Calculated properties

| Crystal | System | Method | Remark | Result |
|---|---|---|---|---|
| a free-standing (110) film of 2 cation layers cut from tetragonal (P42/nmc) ZrO2 | indexed on a 3.6 × 3.6 × 5.2 Å cell, with 2 H2O taken up on each face per 26 Å² cell | r2SCAN+rVV10 | this method missed its lab check; the bare film was held to its symmetry | average adsorption energy E<sub>ads</sub> per H<sub>2</sub>O molecule, referenced to the clean slab (negative if favourable) -2.597 eV |
| free-standing (011) slab of polar orthorhombic (Pca21) HfO<sub>2</sub> with 8 cation layers | polar direction c, 37 Å² surface cell with 1 F⁻ attached to the positive face and 1 O exchanged for F on the negative face | HSE06 on r2SCAN+rVV10 geometries | not checked against measurements; rough, as the bare film leaves this phase | ΔE<sub>rxn</sub> per surface charge pair for bare slab + HF → modified slab + H<sub>2</sub>O -1.889 eV |